Computed values

- α-quartz SiO<sub>2</sub>(10-10) surface with 7.6 vicinal Si-OH groups per nm², etch step (*O)3Si(OH) + HF(g) + HF(g) → (*O)2SiF(OH) + *OH + HF(g) (HF breaking the Si-O back bond, with a second HF as the proton's relay), 1.31 nm² cell: RPBE//r²SCAN+rVV10 (remark: r2SCAN+rVV10 missed its lab check on barriers) E<sub>act</sub> (adsorbed reactants → TS) 2.42 eV, relative TS energy (separated reactants = 0) 1.75 eV, reverse activation energy from an intermediate 0.15 eV